Simulation summary

optB86b-vdW on r2SCAN geometries run on columbium in Im-3m, No. 229, dissolved Mo (remark: the same calculation in r2SCAN missed its lab check on differences between solutes) finished: equilibrium vacancy-mechanism diffusion activation energy Q, measured from its lowest-energy site = 3.92 eV
r²SCAN run on osmium in P6₃/mmc, No. 194, dissolved Si (remark: this method missed its lab check on differences between solutes) finished: equilibrium vacancy-mechanism diffusion activation energy Q, measured from its lowest-energy site = 5.35 eV